DFT results

Calculations on Ba2GaTaO6 in P4/mmm with PET-OMAD-S (machine-learned potential) yield a C44 of 102.8 GPa, a Poisson's ratio (Voigt–Reuss–Hill average) of 0.238, an aggregate compressional wave velocity VP of 5.999 km s⁻¹, a S-wave velocity of the polycrystalline material of 3.517 km s⁻¹ and an elastic-constant Debye temperature TD of 491.8 K. Calculations on Mo2SSe2Te in R3m with MACE-MPA-0+D3(BJ) (machine-learned potential) yield a C44 of 10.42 GPa and a Poisson's ratio (Voigt–Reuss–Hill average) of 0.287. Calculations on MgHg4SeTe4 in R3m with PBEsol yield a C44 of 11.86 GPa, a Poisson's ratio (Voigt–Reuss–Hill average) of 0.356, an aggregate compressional wave velocity VP of 2.895 km s⁻¹, a S-wave velocity of the polycrystalline material of 1.369 km s⁻¹ and an elastic-constant Debye temperature TD of 142.9 K. Calculations on KSrP in R-3m with PET-OMat-S (machine-learned potential) yield a C44 of 16.29 GPa, a Poisson's ratio (Voigt–Reuss–Hill average) of 0.275, an aggregate compressional wave velocity VP of 4.165 km s⁻¹, a S-wave velocity of the polycrystalline material of 2.322 km s⁻¹ and an elastic-constant Debye temperature TD of 236.1 K. Calculations on Ti2ZnGe in P4/mmm with PET-MAD-S 1.6 (machine-learned potential) yield a C44 of 84.54 GPa, a Poisson's ratio (Voigt–Reuss–Hill average) of 0.303, an aggregate compressional wave velocity VP of 5.558 km s⁻¹, a S-wave velocity of the polycrystalline material of 2.953 km s⁻¹ and an elastic-constant Debye temperature TD of 396.5 K. With PET-MAD-S 1.6 (machine-learned potential), we obtain for CaNbP in P4/nmm a C44 of 62.26 GPa and a Poisson's ratio (Voigt–Reuss–Hill average) of 0.309. Calculations on Sn2TeSe6 in P-31m with PET-OMat-S+D3(BJ) (machine-learned potential) yield a C44 of 9.69 GPa, a maximum zone-centre phonon frequency ω_max of the modelled cell of 237.8 cm^-1 and a Poisson's ratio (Voigt–Reuss–Hill average) of 0.292. Calculations on Ti3VCN3 in R3m with PET-MAD-S 1.6 (machine-learned potential) yield a C44 of 184.7 GPa, a Poisson's ratio (Voigt–Reuss–Hill average) of 0.251, an aggregate compressional wave velocity VP of 9.209 km s⁻¹, a S-wave velocity of the polycrystalline material of 5.311 km s⁻¹ and an elastic-constant Debye temperature TD of 830.6 K.